an adsorbed zinc cluster of 4 atoms on clean GaN(10-10) (lowest flat-lying form) was studied in r²SCAN+rVV10, where its smallest Zn-Zn separation within the cluster equals 2.44 Å, its shortest interatomic distance to N in the surface equals 1.92 Å, its sum of the Bader charges of the cluster atoms equals 1.01 e, its total Hirshfeld spin moment of the cluster equals 0.0 Bohr magnetons and its adhesion energy relative to the free cluster frozen in its supported geometry (positive = bound) equals 5.27 eV.